## triclinic C4H10S in P1, no. 1
rVV10 results
mean electron mass: 1.02 electron masses

## tetragonal HfCdMg2 in P4/mmm, no. 123
PET-MAD-S 1.6 (machine-learned potential) results
remark: without LO-TO splitting
top optical phonon: 277 cm⁻¹

## hexagonal Y3Pt2AuIn3 in P-62m, no. 189
DFT (LDA) results
density of states within about 0.2 eV of the Fermi level: 0.534 states/eV per atom

## orthorhombic Co2Pt in Cmcm, no. 63, spins up-up-down-down
DFT-PBEsol results
calculated band gap: 0.00 eV